First-principles data

crystal	symmetry	case	functional	remark	result
Ta₄MoFe₃	I4/mmm	-	r²SCAN	-	density of states within about 0.4 eV of the Fermi energy 0.658 states/eV per atom; spin polarisation near the Fermi level 40.19 %; largest local magnetic moment (spin contribution) 1.480 μB
ScMn2B6	Immm	spins ferromagnetic	LAK	-	density of states within about 0.4 eV of the Fermi energy 0.300 states/eV per atom; spin polarisation near the Fermi level -11.60 %; largest local magnetic moment (spin contribution) 2.089 μB
Y₃Sc₃AsS₅	Cm	-	PBEsol	-	density of states within about 0.4 eV of the Fermi energy 0.441 states/eV per atom
Ti₂FeAuCo₂Al₂	P4̄m2	+0.75% biaxial strain in the (001) plane	PBEsol	-	density of states within about 0.4 eV of the Fermi energy 0.602 states/eV per atom; largest local magnetic moment (spin contribution) 1.035 μB; E(ε) − E(0) 1.139 meV per atom; ⟨σ∥⟩ (tension positive) 1.580 GPa
Hf₄CoNi₃Ge₄	I4̄2m	-1% biaxial strain in the (001) plane	GAM	-	density of states within about 0.4 eV of the Fermi energy 0.615 states/eV per atom
Sc₂Nb₂O₇	Fd3̄m	-	PBEsol	-	density of states within about 0.4 eV of the Fermi energy 0.344 states/eV per atom
Ag₃Rh₃Ir₆Al₄	Cm	-	r2SCAN+SOC	-	density of states within about 0.4 eV of the Fermi energy 0.788 states/eV per atom
MgZr₂Pt₉	P4/mmm	on the lattice of MgTi2Pt9	HISS	-	density of states within about 0.4 eV of the Fermi energy 0.361 states/eV per atom
Sc₂Co₄SnGe	P4/nmm	-	HISS	-	density of states within about 0.4 eV of the Fermi energy 0.336 states/eV per atom; spin polarisation near the Fermi level -50.33 %; largest local magnetic moment (spin contribution) 1.864 μB
MgYPd	Pnma	-	r²SCAN	-	density of states within about 0.4 eV of the Fermi energy 0.583 states/eV per atom; energy per atom referenced to the P6̄2m structure 1.28 meV per atom
V2Ni3Zn	P4/mmm	-	LDA	-	density of states within about 0.4 eV of the Fermi energy 0.800 states/eV per atom
Sc₃YN₂	P6₃/mmc	at 8 GPa	r²SCAN	-	density of states within about 0.4 eV of the Fermi energy 0.671 states/eV per atom
Ti₂NbCu₆Al₃	P4/mmm	-1.5% biaxial strain in the (001) plane, other dimensions held	HSE06	-	density of states within about 0.4 eV of the Fermi energy 0.378 states/eV per atom; spin polarisation near the Fermi level 2.46 %; largest local magnetic moment (spin contribution) 0.847 μB; E(ε) − E(0) 5.588 meV per atom; ⟨σ∥⟩ (tension positive) -4.605 GPa
HfW₂N₃	P2₁/m	-	rev-vdW-DF2	-	density of states within about 0.4 eV of the Fermi energy 0.290 states/eV per atom
Mn₂Pd₃Al	P4mm	no spin	WC	-	density of states within about 0.4 eV of the Fermi energy 1.425 states/eV per atom
La2FeHgO6	R3	R3 order with 43% unlike pairs	r²SCAN	doubtful: the cells may be in different spin or electronic states, so their differences needn't come from the stated change	density of states within about 0.4 eV of the Fermi energy 0.190 states/eV per atom; spin polarisation near the Fermi level -81.15 %; largest local magnetic moment (spin contribution) 1.904 μB; energy measured from that of the R3̄ ordering with an unlike-pair fraction of 57% 38.65 meV per atom
BaAlAsPO8	P3m1	+1.8% shear strain between [1-100] and [0001]	r2SCAN+D4	-	density of states within about 0.4 eV of the Fermi energy 0.527 states/eV per atom
Zr₆P₃Se₄S₂	C2/m	-	rev-vdW-DF2	-	density of states within about 0.4 eV of the Fermi energy 0.328 states/eV per atom
Ta7Pt6	R-3m	-0.5% uniaxial strain along [11-20]	HSE06	-	density of states within about 0.4 eV of the Fermi energy 0.501 states/eV per atom
RuZr₅N₅	C2/m	+1.5% uniaxial strain along [100]	PBEsol	-	density of states within about 0.4 eV of the Fermi energy 0.547 states/eV per atom; applied uniaxial stress (σ > 0 for tension) 3.196 GPa
ordered Ge₂.₅Si₂.₅C₂	R3m	at 2 GPa	GFN1-xTB (tight binding)	-	density of states within about 0.4 eV of the Fermi energy 0.148 states/eV per atom
VHf₃S₄Te₄	P3m1	+1.2% shear strain between [11-20] and [0001]	rVV10	-	density of states within about 0.4 eV of the Fermi energy 0.417 states/eV per atom; spin polarisation near the Fermi level 35.41 %; largest local magnetic moment (spin contribution) 1.384 μB; E(ε) − E(0) 0.083 meV per atom; shearing stress (τ) 0.083 GPa
MoMnAs	P4̄3m	+1.5% uniaxial strain along [110]	LDA	-	density of states within about 0.4 eV of the Fermi energy 0.493 states/eV per atom
W₂VSnS₈	Imm2	-	r²SCAN	-	density of states within about 0.4 eV of the Fermi energy 0.212 states/eV per atom; spin polarisation near the Fermi level 31.46 %; largest local magnetic moment (spin contribution) 1.288 μB